DFT results

optB88-vdW predicts that SrCo2Ga (Pmmn) has a spin polarization near E_F of -39.42 % and a maximum local spin moment of 1.212 μ_B.
r²SCAN gives NdCo2Cd (Pmma) a spin polarization near E_F of 12.39 % and a maximum local spin moment of 2.681 μ_B.
GGA-PBEsol predicts that MoNi3 (P4/mmm) (remark: doubtful) has a spin polarization near E_F of -12.76 % and a maximum local spin moment of 0.207 μ_B.
MGGAC predicts that Sr2Fe2Bi2N (C2/m) (remark: not the ground state) has a spin polarization near E_F of -4.18 % and a maximum local spin moment of 1.926 μ_B.
GGA-PBEsol gives Sc6Ru4FeCo (P4/mmm) (1/1 superlattice) a spin polarization near E_F of -21.76 % and a maximum local spin moment of 1.734 μ_B.
GGA-PBEsol predicts that V3Cr3Au2 (R32) (1 + 1 superlattice) has a spin polarization near E_F of -7.47 %.
GGA-PBEsol predicts that Mn2C (I4/mcm) has a spin polarization near E_F of 0.26 % and a maximum local spin moment of 0.298 μ_B.
GGA-PBEsol gives FePtCo2Pd8 (Pm) a spin polarization near E_F of -41.53 %.